| Crystal | Space group | Case | Functional | Remark | Result | experiment |
|---|---|---|---|---|---|---|
| Fe2AlSi | P4/mmm | - | MACE-MPA-0 (machine-learned potential) | - | C44 149.2 GPa; ν_VRH 0.260; polycrystalline longitudinal sound velocity 7.901 km s⁻¹; transverse acoustic velocity vT in polycrystalline form 4.502 km s⁻¹; Debye temperature from elastic constants 672.9 K | - |
| BSiSbN4 | R3 | keeping the BSiPN4 lattice | LDA | - | theoretical min. direct gap 3.887 eV | - |
| YPd2Al | P63/mmc | at p = 3 GPa | optB86b-vdW | - | density of electronic states g(E) within roughly 0.2 eV on either side of the Fermi level 0.551 states/eV per atom | - |
| ScRhCuMg | F-43m | - | OFR2 | - | atomic volume 15.6 Å³ per atom | - |
| ScIn2S4 | Imma | - | GGA-PBEsol | - | atomic volume 22.8 Å³ per atom | - |
| Al3NP2 | Imm2 | at p = 5 GPa | vdW-DF2 | - | atomic volume 16.6 Å³ per atom | - |
| ordered GaAs0.8P0.2 | Imm2 | - | HSEsol | - | theoretical Eg 1.67 eV | GaAs0.8P0.2 (alloy, F-43m): band gap = 1.67 eV (polycrystal, 1e+17 carriers per cm³, 300 K, direct, electroreflectance) |
| Pr2Zr2O5S2 | I4/mmm | - | r²SCAN | - | enthalpy of formation -3.47 eV atom⁻¹ | - |
| Ti3S2Se4 | P-3m1 | - | optB86b-vdW | - | enthalpy of formation -1.27 eV atom⁻¹ | - |
| ScGaAl | P4/nmm | - | GGA-PBEsol | - | ρλ product along [001] 18.82 10⁻¹⁶ Ω m²; ν_VRH 0.255; polycrystalline longitudinal sound velocity 6.001 km s⁻¹; transverse acoustic velocity vT in polycrystalline form 3.440 km s⁻¹; Debye temperature from elastic constants 434.6 K | - |
| RuRhPt2 | P4/mmm | - | BEEF-vdW | - | Debye temperature from elastic constants 359.7 K | - |
| bismuth selenide (Bi2Se3) | P21/m | (100)-plane biaxial strain: -4.5%, cell clamped out of plane | r²SCAN | - | theoretical min. direct gap 1.115 eV | unstrained Bi2Se3 (tetradymite, R-3m): band gap = 0.27 eV (298 K) |
| PbAg2Se2 | P-3m1 | - | vdW-DF2 | - | Hill-averaged shear modulus GH 12.72 GPa; Hill-averaged Young's modulus 34.62 GPa; C11 57.97 GPa; C12 31.41 GPa; C13 32.64 GPa | - |
| CaBiS2Br | C2/m | biaxial ε∥ = +1%, (010) plane | LDA | - | theoretical Eg 1.82 eV | - |
| BaAs2InS4 | I222 | - | WC | - | density of electronic states g(E) within roughly 0.2 eV on either side of the Fermi level 0.220 states/eV per atom | - |
| BaMgCd | P-6m2 | keeping the BaMgAg lattice | BLYP | - | density of electronic states g(E) within roughly 0.2 eV on either side of the Fermi level 0.909 states/eV per atom; mean magnitude of the group velocity on the Fermi surface 4.177 10⁵ m/s | - |
| InAl4GaN6 | Cm | - | r²SCAN | - | mass density 4.611 g/cm3; average nearest-neighbour interatomic distance 1.911 Å; lattice parameter a 5.520 Å; unit-cell parameter b 9.571 Å; length of lattice vector c 5.133 Å; conventional-cell β 90.05 degrees | - |
| La4Y2SnSiC2 | I4/mmm | - | HISS | doubtful: the cell and its end members may not have kept one structure | mixing energy relative to Y6SnSiC2 and La6SnSiC2 in the Fm-3m structure 30.69 meV/atom | - |
| AlSbSiS | P3m1 | - | MACE-MPA-0+D3(BJ) (machine-learned potential) | - | enthalpy of formation -0.32 eV atom⁻¹ | - |
| NiCuIn4 | P4/mmm | at p = 3 GPa | TM | - | density of electronic states g(E) within roughly 0.2 eV on either side of the Fermi level 0.335 states/eV per atom | - |
| CaPtPb2O6 | Cmmm | - | LDA | - | lowest optical-branch frequency at the BZ center (negative for an imaginary mode) 67.69 1/cm | - |
| BaAu | R-3m | - | GGA-PBEsol | doubtful | density of electronic states g(E) within roughly 0.2 eV on either side of the Fermi level 0.662 states/eV per atom; mean magnitude of the group velocity on the Fermi surface 3.623 10⁵ m/s; direction-averaged Drude plasma frequency 2.741 eV; intraband plasma energy for polarisation parallel to the c axis 2.792 eV | - |
| CaB2TiO6 | R-3c | - | r2SCAN+rVV10 | - | enthalpy of formation -3.08 eV atom⁻¹ | - |
| lithium hafnium chloride (Li2HfCl6) | P-31m | - | PET-OMAD-S+D3(BJ) (machine-learned potential) | - | enthalpy of formation -1.98 eV atom⁻¹ | - |